formula, symmetry, method, result
AcRhO3, #62, r2SCAN, density 9.56 g/cm³; energy above competing phases -81 meV/atom; cohesive energy 5.84 eV/atom
Ga3SiO6, R-3, r2SCAN, density 5.50 g/cm³; energy above competing phases 332 meV/atom; cohesive energy 5.00 eV/atom; states at Fermi level 0.14 per eV per atom
Sr3CaSc3In4GaO16, #6, r2SCAN, density 5.79 g/cm³; energy above competing phases 34 meV/atom; cohesive energy 5.52 eV/atom
SmNi2P2, #139, r2SCAN, density 7.61 g/cm³; energy above competing phases -15 meV/atom; states at Fermi level 0.32 per eV per atom